With SCAN, we obtain for Ba2 Ca2 O1 P2 (space group I4/mmm, #139) an orientationally averaged effective hole mass (harmonic average) of 0.337 m₀. With SCAN, we obtain for Cs1 Na1 Te1 (space group P-6m2, #187) a me* of 0.27 m₀.